Simulation summary

[r2SCAN+rVV10] melt-quenched amorphous Si18.8Y13.4Al4O63.8 (remark: a learned potential made the glass): ε_∞ = 2.89, static dielectric constant ε_0 = 9.36
[r2SCAN+rVV10] melt-quenched amorphous Si–Al–O–N (32.1 at.% Si, 9 at.% Al, 21.2 at.% O and 37.7 at.% N) (remark: a learned potential made the glass): density ρ = 2.891 g/cm³, elastic modulus = 188.837 GPa, mean coordination of the cations = 4.057, average bond length = 1.744 Å, formation energy per atom = -1.717 eV atom⁻¹
[r2SCAN+rVV10] melt-quenched amorphous Y20.4Lu10.4Hf7.7O61.5 (remark: a learned potential made the glass; this method failed its lab check; its conductivities tend to be low): thermal conductivity at 100 K from Allen-Feldman theory = 0.423 W/(m·K), thermal conductivity at 150 K from Allen-Feldman theory = 0.573 W/(m·K), thermal conductivity at 200 K from Allen-Feldman theory = 0.677 W/(m·K), thermal conductivity at 250 K from Allen-Feldman theory = 0.748 W/(m·K), thermal conductivity at 400 K from Allen-Feldman theory = 0.854 W/(m·K), thermal conductivity at 500 K from Allen-Feldman theory = 0.884 W/(m·K)
[r2SCAN+rVV10] melt-quenched amorphous SiCN:H (20 at.% Si, 55 at.% C, 18 at.% N and 7 at.% H, density 2.419 g/cm³) (remark: a learned potential made the glass): elastic modulus = 200.791 GPa, mean coordination number = 3.288, average bond length = 1.620 Å, formation energy per atom = 0.025 eV atom⁻¹, pressure = 1.138 GPa
[r2SCAN+rVV10] melt-quenched amorphous Zr17Si11.7Hf4.7O66.7 (remark: a learned potential made the glass; this method failed its lab check; its conductivities tend to be low): thermal conductivity at 600 K from Allen-Feldman theory = 0.931 W/(m·K)
[r2SCAN+rVV10] amorphous Ge36Se32Te32 (remark: a learned potential made the glass; this method failed its lab check; its conductivities tend to be low): Allen-Feldman thermal conductivity at 300 K = 0.141 W/(m·K), 300 K thermal diffusivity = 0.113 mm²/s
[r2SCAN+rVV10] amorphous Si70N13O9H8 at 2.172 g/cm³ (remark: a learned potential made the glass): elastic modulus = 94.553 GPa, mean coordination number = 3.631, average bond length = 2.160 Å, formation energy per atom = -0.376 eV atom⁻¹, pressure = -2.765 GPa
[r2SCAN+rVV10] amorphous Zr73Hf27 oxynitride with 49% N (remark: a learned potential made the glass): density ρ = 6.73 g/cm³
[r2SCAN+rVV10] melt-quenched amorphous Al19.9Si12.7Y4.9O62.5 (remark: a learned potential made the glass): average Born effective charge of Al = 2.74 e, average Born effective charge of O = -1.79 e, average Born effective charge of Si = 3.16 e, average Born effective charge of Y = 3.57 e
[r2SCAN with HSE06's shift] melt-quenched amorphous Al21.4Si15.5O63.1 (remark: a learned potential made the glass): calculated optical band gap E_g from the Tauc plot = 6.109 eV, n at 633 nm = 1.599
[r2SCAN+rVV10] amorphous Si56H44 at 1.927 g/cm³ (remark: a learned potential made the glass): elastic modulus = 61.089 GPa, mean coordination number = 3.996, average bond length = 2.327 Å, formation energy per atom = 0.182 eV atom⁻¹, pressure = 3.218 GPa
[r2SCAN] melt-quenched amorphous Ga2O3, Al(Ga) center, mean over sites (remark: the same calculation in HSE06 failed its lab check; a learned potential made the glass): transition level ε(0/+1) measured from the VBM = -0.05 eV
[r2SCAN+rVV10] melt-quenched amorphous silicon (density 2.262 g/cm³) (remark: a learned potential made the glass): harmonic lattice specific heat C_V at 500 K = 0.821 J/(g K), harmonic lattice specific heat C_V at 600 K = 0.841 J/(g K)
[r2SCAN+rVV10] melt-quenched amorphous In33.7Zn7.9O58.4 (remark: a learned potential made the glass; this method failed its lab check; its conductivities tend to be low): Allen-Feldman thermal conductivity at 300 K = 0.820 W/(m·K), 300 K thermal diffusivity = 0.323 mm²/s
[r2SCAN+rVV10] melt-quenched amorphous AsSeS (atomic ratio As:Se:S = 19:37:44) (remark: a learned potential made the glass; its conductivities tend to be high): minimum thermal conductivity κ_min at 300 K from the Cahill model = 0.26 W/(m·K), κ_min (Cahill-Pohl, high-T limit) = 0.27 W/(m·K), longitudinal speed of sound = 2.20 km s⁻¹, shear sound velocity = 1.14 km s⁻¹
[r2SCAN+rVV10] melt-quenched amorphous Si22.4Al6Ca3.6Ge3.6O64.5 (remark: a learned potential made the glass): harmonic lattice specific heat C_V at 100 K = 0.263 J/(g K), harmonic lattice specific heat C_V at 150 K = 0.405 J/(g K), harmonic lattice specific heat C_V at 200 K = 0.523 J/(g K), harmonic lattice specific heat C_V at 250 K = 0.621 J/(g K), harmonic lattice specific heat C_V at 300 K = 0.701 J/(g K), harmonic lattice specific heat C_V at 400 K = 0.822 J/(g K)